Simulation summary

At the PBEsol level, O at the bcc W Σ5 (310)[001] symmetric tilt GB (one solute atom per 0.79 nm²) (remark: only its sign in r2SCAN was checked against measurements) shows a free-surface minus interface segregation energy per solute atom (Rice-Wang, negative = embrittling), with the most stable site on either fracture surface of -2.63 eV.
At the RPBE level, Si-site Al at the (101) twin boundary in the C54 phase of TiSi2 (one solute atom per 0.80 nm², with a the shortest axis and c the longest) (remark: not checked against measurements) shows a free-surface minus interface segregation energy per solute atom (Rice-Wang, negative = embrittling), with the most stable site on either fracture surface of -0.21 eV.
At the PBEsol level, Al substituting for Si at the coincidence interface of tetragonal MoSi2(110) with N-terminated TiN(111) (one solute atom per 0.71 nm², matched at 4:9 surface cells, rotated by 0.1°, TiN strained by 0.9% and 0.6%) (remark: the same calculation in r2SCAN missed its lab check; an idealized interface, with no sites tried inside the TiN; the fracture surfaces are metastable) shows a Δ(2γ_int) per solute atom in the Rice-Wang model, solute on the TiN fracture surface (negative = embrittling) of -0.46 eV.
According to r2SCAN, the Mg_Si substitutional defect at the coincidence-site-lattice interface of Si-terminated CoSi2(111) with β-phase Si3N4(0001) (one solute atom per 0.49 nm², matched at 4:1 surface cells, rotated by 0°, Si3N4 strained by -1.2% and -1.2%) (remark: this method missed its lab check; an idealized interface, with no sites tried inside the Si3N4; depends on the coverage, as the cell is narrow; the fracture surfaces are metastable; includes a transfer of charge that parted faces wouldn't have) has a Δ(2γ_int) per solute atom in the Rice-Wang model, solute on the Si3N4 fracture surface (negative = embrittling) of -0.94 eV and a W_sep(segregated) − W_sep(clean) per unit area, solute on the Si3N4 fracture surface of -0.31 J m⁻².
According to RPBE, Mn on a Ni site at the Σ9 (221)[1-10] symmetric tilt grain boundary of CsCl-structured NiAl (one solute atom per 0.74 nm²) (remark: not checked against measurements; the cut leaves faces that lie above the crystal's plain ones) has a free-surface minus interface segregation energy per solute atom (Rice-Wang, negative = embrittling), with the most stable site on either fracture surface of -0.18 eV.
According to r2SCAN, Co at the Σ3 (112)[1-10] symmetric tilt grain boundary in fcc Rh (one solute atom per 0.71 nm²) (remark: only its sign was checked against measurements) has a free-surface minus interface segregation energy per solute atom (Rice-Wang, negative = embrittling), with the solute at its as-cleaved surface site of -0.10 eV and a segregation-induced change in ideal work of fracture per unit area, solute staying at its as-cleaved site of -0.02 J m⁻².
According to PBEsol, W at the Σ3 (112)[1-10] symmetric tilt grain boundary in fcc Cu (one solute atom per 0.63 nm²) (remark: only its sign in r2SCAN was checked against measurements) has a free-surface minus interface segregation energy per solute atom (Rice-Wang, negative = embrittling), with the most stable site on either fracture surface of 0.14 eV.
According to PBEsol, F at the coincidence interface of Cu(111) with Ti-terminated TiN(111) (one solute atom per 0.66 nm², matched at 4:3 surface cells, rotated by 30°, TiN strained by -2.4% and -2.4%) (remark: the same calculation in r2SCAN missed its lab check; an idealized interface, with no sites tried inside the TiN; the conductor would break within itself first) has a Δ(2γ_int) per solute atom in the Rice-Wang model, solute on the TiN fracture surface (negative = embrittling) of -3.29 eV.
According to RPBE, Zr at the Σ3 (112)[1-10] symmetric tilt grain boundary in fcc Al (one solute atom per 0.78 nm²) (remark: only its sign in r2SCAN was checked against measurements; may depend on the cell's size) has a free-surface minus interface segregation energy per solute atom (Rice-Wang, negative = embrittling), with the solute at its as-cleaved surface site of 0.85 eV.
At the RPBE level, Cl substituting for Si at the coincidence interface of Si-terminated NiSi2(111) with Si-terminated 3C-SiC(111) (one solute atom per 1.13 nm², matched at 9:13 surface cells, rotated by 13.9°, SiC strained by 2.9% and 2.9%) (remark: the same calculation in r2SCAN missed its lab check; an idealized interface, with no sites tried inside the SiC; the conductor would break within itself first; includes a transfer of charge that parted faces wouldn't have) shows a Δ(2γ_int) per solute atom in the Rice-Wang model, solute on the SiC fracture surface (negative = embrittling) of -3.34 eV.
At the RPBE level, Mg at the coincidence interface of Ir(111) with β-Si3N4(0001) (one solute atom per 1.60 nm², matched at 25:3 surface cells, rotated by 30°, Si3N4 strained by 3.2% and 3.2%) (remark: the same calculation in r2SCAN missed its lab check; an idealized interface, with no sites tried inside the Si3N4; the fracture surfaces are metastable) shows a change in ideal work of separation per segregant atom, Rice-Wang thermodynamic model, segregant on the Ir fracture surface (negative if embrittling) of 0.56 eV.
According to RPBE, W substituting for Si at the Σ5 (310)[001] symmetric tilt grain boundary in fluorite CoSi2 (one solute atom per 0.89 nm²) (remark: not checked against measurements; the fracture surfaces are metastable; the host has moments that may be an artifact) has a free-surface minus interface segregation energy per solute atom (Rice-Wang, negative = embrittling), with the most stable site on either fracture surface of -1.10 eV.
According to PBEsol, substitutional Ni on Sc sites at the Al3Sc(111)/O-terminated α-quartz SiO2(0001) coincidence interface (one solute atom per 0.87 nm², matched at 3:4 surface cells, rotated by 30°, SiO2 strained by 1.7% and 1.7%) (remark: the same calculation in r2SCAN missed its lab check; an idealized interface, with no sites tried inside the SiO2; the partner has distorted; a lower structure may exist; the conductor would break within itself first; the fracture surfaces are metastable; the bare oxygen-rich face may have a lower form) has a Δ(2γ_int) per solute atom in the Rice-Wang model, solute on the Al3Sc fracture surface (negative = embrittling) of -0.50 eV.
At the RPBE level, S at the symmetric [1-210] tilt grain boundary with (20-21) boundary plane in hcp Ru (one solute atom per 0.72 nm²) (remark: only its sign in r2SCAN was checked against measurements) shows a free-surface minus interface segregation energy per solute atom (Rice-Wang, negative = embrittling), with the most stable site on either fracture surface of -3.39 eV.
At the PBEsol level, H-doped Ag Σ5 (210)[001] symmetric tilt grain boundary (fcc) (one solute atom per 0.75 nm²) (remark: only its sign in r2SCAN was checked against measurements) shows a free-surface minus interface segregation energy per solute atom (Rice-Wang, negative = embrittling), with the solute at its as-cleaved surface site of -0.38 eV.
At the r2SCAN level, Mo segregated to the coincidence interface between Cu(111) and Ru(0001) (one solute atom per 0.72 nm², matched at 13:12 surface cells, rotated by 16.1°, Ru strained by -2.7% and -2.7%) (remark: this method missed its lab check; an idealized interface, with no sites tried inside the Ru; the conductor would break within itself first) shows a change in ideal work of separation per segregant atom, Rice-Wang thermodynamic model, segregant on the Ru fracture surface (negative if embrittling) of 0.57 eV and a ΔW_sep (solute on the Ru fracture surface) of 0.13 J m⁻².
According to PBEsol, Cu substituted at Al sites of the NiAl(110)/wurtzite AlN(000-1) coincidence interface, N-terminated on the AlN side (one solute atom per 0.93 nm², matched at 8:11 surface cells, rotated by 12.4°, AlN strained by 3.7% and -2.7%) (remark: the same calculation in r2SCAN missed its lab check; an idealized interface, with no sites tried inside the AlN; the conductor would break within itself first) has a Δ(2γ_int) per solute atom in the Rice-Wang model, solute on the NiAl fracture surface (negative = embrittling) of -0.06 eV.
At the RPBE level, interstitial B at the (211) twin boundary in C11b MoSi2 (one solute atom per 0.85 nm²) (remark: not checked against measurements) shows a free-surface minus interface segregation energy per solute atom (Rice-Wang, negative = embrittling), with the most stable site on either fracture surface of -0.74 eV.
At the RPBE level, substitutional Ge on Cu sites at the (101)[010] symmetric tilt grain boundary of θ-phase CuAl2 (one solute atom per 0.92 nm²) (remark: not checked against measurements; a lower structure of the clean boundary exists) shows a free-surface minus interface segregation energy per solute atom (Rice-Wang, negative = embrittling), with the most stable site on either fracture surface of -0.87 eV.
At the PBEsol level, Cr-segregated Mo(001)/TiN(001) coincidence interface (one solute atom per 0.79 nm², matched at 8:9 surface cells, rotated by 45°, TiN strained by -0.7% and -0.7%) (remark: the same calculation in r2SCAN missed its lab check; an idealized interface, with no sites tried inside the TiN) shows a Δ(2γ_int) per solute atom in the Rice-Wang model, solute on the TiN fracture surface (negative = embrittling) of 3.84 eV.
According to RPBE, Ti on the Al site at the coincidence interface between NiAl(110) and Si-terminated 3C-SiC(111) (one solute atom per 1.16 nm², matched at 10:14 surface cells, rotated by 10.9°, SiC strained by 1.4% and -0.6%) (remark: the same calculation in r2SCAN missed its lab check; an idealized interface, with no sites tried inside the SiC; includes a transfer of charge that parted faces wouldn't have) has a Δ(2γ_int) per solute atom in the Rice-Wang model, solute on the SiC fracture surface (negative = embrittling) of 1.86 eV.
According to PBEsol, ruthenium segregated at the Ir(111)∥TiN(001) coincidence interface (one solute atom per 1.02 nm², matched at 16:11 surface cells, rotated by 4.3°, TiN strained by 3.6% and 0.3%) (remark: the same calculation in r2SCAN missed its lab check; an idealized interface, with no sites tried inside the TiN) has a change in ideal work of separation per segregant atom, Rice-Wang thermodynamic model, segregant on the Ir fracture surface (negative if embrittling) of -0.08 eV.
At the r2SCAN level, Y-doped Σ13 (431)[-111] symmetric tilt grain boundary in bcc Mo (one solute atom per 1.01 nm²) (remark: only its sign was checked against measurements) shows a free-surface minus interface segregation energy per solute atom (Rice-Wang, negative = embrittling), with the most stable site on either fracture surface of -1.54 eV and a ΔW_sep per unit area with the solute on its preferred fracture surface, at the most stable site of -0.24 J m⁻².
At the RPBE+D4 level, Ta-doped Cu(111)/bilayer graphene coincidence interface (one solute atom per 0.66 nm², matched at 12:13 surface cells, rotated by 16.1°, graphene strained by -1.5% and -1.5%) (remark: the same calculation in r2SCAN missed its lab check; an idealized interface, with no sites tried inside the graphene) shows a change in ideal work of separation per segregant atom, Rice-Wang thermodynamic model, segregant on the Cu fracture surface (negative if embrittling) of 0.08 eV.